Crystal  System  Theory  Remark  Average bond distance in metal layer 1 counting inward from the surface (mean of top and bottom) [Å]  Average bond distance in metal layer 2 counting inward from the surface (mean of top and bottom) [Å]  Average bond distance in metal layer 3 counting inward from the surface (mean of top and bottom) [Å]  Average bond distance in metal layer 4 counting inward from the surface (mean of top and bottom) [Å]  Average bond distance in metal layer 5 counting inward from the surface (mean of top and bottom) [Å]
unsupported (11-20)-oriented slab of 9 cation layers from the P-3m1 hexagonal polymorph of La2O3  indexed on a 3.9 × 3.9 × 6.1 Å cell, bare  r2SCAN+rVV10  not checked against measurements  2.330  2.466  2.454  2.446  2.450